Calculated properties

crystal & case & functional & shortest Co–C interatomic distance [Å] & d(Co–N) [Å] \\
\hline
gaseous Co(CO)2(NO)(thf)⁻ & doublet, in loosely held pieces, anion of: dicarbonyl(nitrosyl)(tetrahydrofuran)cobalt & ωB97X-D3(BJ) & 1.763 & 1.707 \\